Calculated properties

crystal  space group  case  functional  remark  result
Rb2SrSn2Se4 (0 1 0)  C2/m  4.2 Å thick film  HISS  -  E_vac − E_VBM 5.0 eV
Nb2CN  Cmc21  neutral missing Nb atom, calculated in a cell of 32 atoms  optPBE-vdW  -  N(E) within ~0.4 eV of E_F 0.476 states/eV per atom
pyrite-type platinum pernitride  -  Zn incorporated on the N sublattice, substituted fraction x = 1/16  PET-OMat-S (machine-learned potential)  -  substitution energy E_sub 4.4 eV
Ga5Al2As4Sb3  P1  neutral Sb antisite on the Ga site (site 5 of 5), calculated in a cell of 42 atoms  r2SCAN+D3(BJ)  doubtful  total spin magnetic moment of the cell 0.181 μ_B; maximum spin magnetic moment on a single atom 0.016 μ_B
Ca4Ir4Ga2SiGe  I4mm  -  DFT (r2SCAN)  -  crystallographic density D_x 7.894 g/cm3; average distance from each atom to its closest neighbor 2.644 Å; cell parameter a 5.970 Å; lattice parameter c 13.80 Å; avg. distance from Si to its 4 NNs 2.391 Å; avg. distance from Ge to its 4 NNs 2.497 Å
NiGeO3 (0001)  R-3  13.6 Å thick film  hybrid DFT (HSE06)  -  average distance from each atom to its closest neighbor 1.886 Å; height difference between the highest and lowest nuclei in the film 12.25 Å; separation of the closest pair of atoms 1.848 Å
NdTeCl  P4/nmm  (001) surface, 8.0 Å film  PBEsol+SOC  -  electron affinity χ 5.4 eV
ordered HfS0.75Se1.25  Pm  neutral missing Se atom (site 2 of 5), calculated in a cell of 24 atoms  HSEsol  doubtful: the moment doesn't fit the electron count, so bands are partly filled on this k-mesh  calculated largest gap near E_F 0.423 eV; calculated highest occupied to lowest unoccupied eigenvalue gap 0.000 eV; total spin magnetic moment of the cell 1.5 μ_B; maximum spin magnetic moment on a single atom 0.208 μ_B
Zn2TiSnO6  R3  -  rigid-ion Morse (force field)  -  volume per atom 11 Å³ per atom
InBi2Te4  R-3m  -  HISS  -  N(E) within ~0.2 eV of E_F 0.416 states/eV per atom
MgBeSe2  Cm  (010) surface, 3.8 Å film  DFT (r2SCAN)  -  E_vac − E_VBM 6.5 eV
Nb2AlC MAX phase  -  Pb incorporated on the Nb sublattice, substituted fraction x = 1/16  optB88-vdW  -  N(E) within ~0.4 eV of E_F 0.410 states/eV per atom
cubic perovskite strontium metasilicate  -  La incorporated on the Sr sublattice, substituted fraction x = 1/8  TASK  doubtful  total spin magnetic moment of the cell 0.422 μ_B; maximum spin magnetic moment on a single atom 0.038 μ_B
Ba2Au3SnSb4  C222  Y substituting for Ba, 1 in 6  DFT (PBEsol)  -  N(E) within ~0.4 eV of E_F 0.348 states/eV per atom
Pt2Te  C2/m  Pb incorporated on the Pt sublattice (8-fold site), substituted fraction x = 1/24  hybrid DFT (HSE06)  -  N(E) within ~0.4 eV of E_F 0.360 states/eV per atom
NbTi2SiC4  P3m1  -  DFT (r2SCAN)  -  N(E) within ~0.2 eV of E_F 0.442 states/eV per atom
Pd2Au2Cu  C2/m  -  PET-OMAD-S (machine-learned potential)  -  E_f -0.1 eV per atom
BaAg2Al (11-20)  R-3m  11.4 Å thick film  optB88-vdW  -  N(E) within ~0.2 eV of E_F 0.768 states/eV per atom
AgSn2GeAs4  I-42m  neutral missing Ag atom, supercell size: 32 atoms, reference: pure elements  SevenNet-0 (machine-learned potential)  -  defect formation energy 0.2 eV
BaHfS3  Cmmm  V substituting for Hf, 1 in 6  PBEsol+DMFT  -  long-time d-shell moment in the paramagnet (maximum over sites) 1.134 μ_B; largest instantaneous d-electron local moment 1.851 μ_B
BaO6Br2 (1 1 0)  C2/c  12.3 Å thick film  hybrid DFT (HSE06)  -  electron affinity χ 1.7 eV
Bi2InO4F  C2/m  -  DFT (PBEsol)  -  calculated band gap 2.2 eV
W2AgCuAl8  P312  neutral missing Al atom (next to 1 Ag, 8 Al, 1 Cu and 2 W), calculated in a cell of 36 atoms  DFT (LDA)  -  N(E) within ~0.4 eV of E_F 0.532 states/eV per atom
In2Ga2S5Se  C2  neutral missing S atom (site 1 of 3), supercell size: 30 atoms, reference: pure elements  optB88-vdW  doubtful: it includes the strain energy of another functional's geometry  defect formation energy 1.1 eV
Li2SrSe2 (11-20)  P-3m1  8.6 Å thick film  hybrid DFT (HSE06)  -  electron affinity χ 1.8 eV
TaIrSi  P21/m  Ga substituting for Si (next to 5 Ir and 4 Ta), 1 in 12  DFT (PBEsol)  -  N(E) within ~0.4 eV of E_F 0.418 states/eV per atom
Cs4FeO3  P-1  neutral O self-interstitial, calculated in a cell of 32 atoms  r2SCAN+rVV10  -  total spin magnetic moment of the cell 16 μ_B; maximum spin magnetic moment on a single atom 3.732 μ_B
MgSn5  P-62m  (10-10) surface, 9.8 Å film  rev-vdW-DF2  -  N(E) within ~0.2 eV of E_F 0.481 states/eV per atom
silver(II) sulfate (AgSO4)  I-4  -  MACE-MPA-0 (machine-learned potential)  doubtful: it relaxed to a cell whose proportions differ from the given one's by over 8%  E_f -1.1 eV per atom
SrZnGa2 (0 0 1)  Cmcm  10.1 Å thick film  hybrid DFT (HSE06)  doubtful: it includes the strain energy of another functional's geometry  surface energy per unit area 0.9 J/m²
AgFeZr2F11  C2/m  Hf incorporated on the Zr sublattice, substituted fraction x = 1/4  hybrid DFT (HSE06)  -  calculated highest occupied to lowest unoccupied eigenvalue gap 3.803 eV; total spin magnetic moment of the cell 8 μ_B; maximum spin magnetic moment on a single atom 3.611 μ_B
MgLaCu  P-62m  neutral La antisite on the Cu site (9-fold site), supercell size: 27 atoms, reference: pure elements  r2SCAN+SOC  doubtful: it includes the strain energy of another functional's geometry  defect formation energy 1.2 eV